Simulation summary

* HfCo$_4$Si$_2$ (space group P4$_2$/mnm, No. 136): DFT-r2SCAN mean Bader basin volume (Hf) 13.1 Å³, mean Bader basin volume (Co) 11.7 Å³, mean Bader basin volume (Si) 13.7 Å³
* La$_2$Cu$_3$Ge$_5$ (space group Ibam, No. 72): DFT-r2SCAN mean Bader basin volume (La) 21.7 Å³, mean Bader basin volume (Cu) 14.9 Å³, mean Bader basin volume (Ge) 19.9 Å³